Computed values

Crystal; Symmetry; Functional; Remark; Result
Ca4BiTe2Br; Cmme, No. 67; vdW-DF-cx; doubtful: it includes the strain energy of another functional's geometry; formation energy -1.63 eV/atom
Na2TlScCl6; P4/mmm; r²SCAN; -; "density 2.572 g/cm³; mean distance to the nearest neighbour 2.731 Å; lattice constant a 5.464 Å; lattice constant c 10.98 Å; mean distance from the Na site to its 12 nearest neighbours 3.792 Å"
In5Ga3Se7S; P3m1, No. 156; r2SCAN-L; doubtful: it includes the strain energy of another functional's geometry; formation energy -0.62 eV/atom
H4Pb2CuO4I2; P4mm, No. 99; GW (G₀W₀@r2SCAN); -; "onset of strong absorption (10 per μm) 6.001 eV; reflectance at 589 nm 10.44 %; refractive index at 589 nm 1.955; extinction coefficient at 589 nm 0.000; refractive index at 193 nm 2.598; extinction coefficient at 193 nm 0.310"